DFT results

Task: estimate the r2SCAN ΔSCF on r2SCAN+rVV10 geometries result for a Ti atom (in Cl3Ti; bonded to 3 Cl, and to 3 O of the surface) of the adsorbed product of the step TiCl4 → TiCl3* + Cl* on bare rutile TiO2(110) (coverage 0.87 per nm²) (remark: its lab check passed, but had no case like this; the product may have lower forms; less sure for a transition metal in a compound).
Answer: core-level Ti 2p3/2 binding-energy shift (relative to the substrate's own line) -0.17 eV, initial-state part of the Ti 2p3/2 shift (relative to the substrate's own line) -0.15 eV and final-state (screening) part of the Ti 2p3/2 shift (relative to the substrate's own line) -0.02 eV

Q: What does r2SCAN ΔSCF on r2SCAN+rVV10 geometries give for a Ti atom (in C6H18N3Ti; bonded to 3 N and H, and to 2 Si of the surface) of reacted TiCp(NMe2)3 (split into C6H18N3Ti (on Si and Ti) and C5H5 (on Ti)) on bare C54-TiSi2(001) (coverage 0.64 per nm²) (remark: its lab check passed, but had no case like this; the thin slab distorts; the surface is metastable, as it has a lower form; other products may be lower; less sure for a transition metal in a compound)?
A: The core-level Ti 2p3/2 binding-energy shift (relative to the substrate's own line) is 1.15 eV, the initial-state part of the Ti 2p3/2 shift (relative to the substrate's own line) is 1.57 eV and the final-state (screening) part of the Ti 2p3/2 shift (relative to the substrate's own line) is -0.42 eV.